First-principles data

tetragonal Pt9FeSc2 [P4/mmm] | r²SCAN + SOC | orbital moment μL of Fe for spins parallel to the c axis 0.070 μB | μ_orb of Sc (spins ∥ [110]) -0.003 μB | μ_orb of Fe (spins ∥ [110]) 0.056 μB
trigonal Fe4WV [P-3m1] | r²SCAN + SOC | W orbital moment for magnetization along the a axis -0.080 μB
orthorhombic Pt5CoFe6 [Immm] | r²SCAN + SOC | μ_orb of Co (spins ∥ b) 0.056 μB | Co orbital moment for magnetization along the a axis 0.055 μB
monoclinic Fe2Rb4O5 [C2/c] | r²SCAN + SOC | mL(Fe) with the spin axis along [−0.93 0 1] 0.017 μB | mL(Fe) with the spin axis along [1 0 0.93] 0.017 μB
hexagonal CuNi4Y [P-6m2] | r²SCAN + SOC | orbital moment μL of Y for spins parallel to the c axis -0.002 μB | Y orbital moment for magnetization along the a axis -0.003 μB
tetragonal Mn2CsP2 [I4/mmm] | r²SCAN + SOC | orbital moment μL of Mn for spins parallel to the c axis 0.005 μB | Mn orbital moment for magnetization along the a axis 0.008 μB
Ta2NbFe8Ga [P3m1] | r²SCAN + SOC | orbital moment μL of Nb for spins parallel to the c axis -0.028 μB | orbital moment μL of Ga for spins parallel to the c axis -0.003 μB | Nb orbital moment for magnetization along the a axis -0.030 μB | Ga orbital moment for magnetization along the a axis -0.004 μB
FeCoGaGe [F-43m] | r²SCAN + SOC | orbital moment μL of Fe for spins parallel to the c axis 0.030 μB | Fe orbital moment for magnetization along the a axis 0.035 μB
orthorhombic Cu4Co3Hf2 [Fmmm] | r²SCAN + SOC | orbital moment μL of Hf for spins parallel to the c axis 0.011 μB | Hf orbital moment for magnetization along the a axis -0.009 μB
CrFe2Pd6 [Fmmm] | r²SCAN + SOC | orbital moment μL of Cr for spins parallel to the c axis 0.006 μB | orbital moment μL of Fe for spins parallel to the c axis 0.046 μB | Cr orbital moment for magnetization along the a axis 0.008 μB | Fe orbital moment for magnetization along the a axis 0.046 μB
Na3AlCr2S6 [C2/m] | r²SCAN + SOC | Cr orbital moment for magnetization along the a axis -0.017 μB | μ_orb of Cr (spins ∥ b) -0.017 μB
CsHgMoCl6 [P312] | r²SCAN + SOC | mL(Mo) with the spin axis along [0.03 0 1] -0.053 μB
trigonal MnHfSb2 [P-3m1] | r²SCAN + SOC | orbital moment μL of Hf for spins parallel to the c axis -0.033 μB | orbital moment μL of Mn for spins parallel to the c axis 0.019 μB | orbital moment μL of Sb for spins parallel to the c axis 0.009 μB | Hf orbital moment for magnetization along the a axis -0.022 μB | Mn orbital moment for magnetization along the a axis 0.046 μB | Sb orbital moment for magnetization along the a axis 0.012 μB
tetragonal Fe2Nb2Y [I4/mmm] | r²SCAN + SOC | orbital moment μL of Fe for spins parallel to the c axis 0.035 μB | Fe orbital moment for magnetization along the a axis 0.031 μB
orthorhombic CoY2Ge [Amm2] | r²SCAN + SOC | Ge orbital moment for magnetization along the a axis 0.005 μB
tetragonal Cu2Ni9Fe [P4/mmm] | r²SCAN + SOC | orbital moment μL of Fe for spins parallel to the c axis 0.051 μB | Fe orbital moment for magnetization along the a axis 0.050 μB
rhombohedral Co9Nb2Hf [R-3m] | r²SCAN + SOC | orbital moment μL of Hf for spins parallel to the c axis -0.039 μB | orbital moment μL of Nb for spins parallel to the c axis 0.010 μB | Hf orbital moment for magnetization along the a axis -0.039 μB | Nb orbital moment for magnetization along the a axis 0.012 μB
orthorhombic IrFe14Cr [Cmmm] | r²SCAN + SOC | μ_orb of Ir (spins ∥ b) 0.071 μB | orbital moment μL of Ir for spins parallel to the c axis 0.074 μB
YCo2RuC [P4/mmm] | r²SCAN + SOC | orbital moment μL of Co for spins parallel to the c axis 0.023 μB
orthorhombic GaAu5Mn [Cmcm] | r²SCAN + SOC | μ_orb of Mn (spins ∥ b) -0.008 μB | orbital moment μL of Mn for spins parallel to the c axis 0.005 μB
tetragonal AgFeLa2C [P4/mmm] | r²SCAN + SOC | orbital moment μL of Ag for spins parallel to the c axis -0.002 μB
cubic AlRuMnNb [F-43m] | r²SCAN + SOC | orbital moment μL of Mn for spins parallel to the c axis 0.013 μB | Mn orbital moment for magnetization along the a axis 0.017 μB
rhombohedral MnCaK2Cl6 [R-3] | r²SCAN + SOC | orbital moment μL of Mn for spins parallel to the c axis 0.004 μB | Mn orbital moment for magnetization along the a axis 0.004 μB
tetragonal Au6AgCr [P4/mmm] | r²SCAN + SOC | orbital moment μL of Cr for spins parallel to the c axis -0.028 μB | Cr orbital moment for magnetization along the a axis -0.029 μB